Computed values

GW (G0W0@HSE06) gives tetragonal CuInSnTe$_4$ (space group I$\bar{4}$, tetragonal) a calculated band gap of 1.38 eV.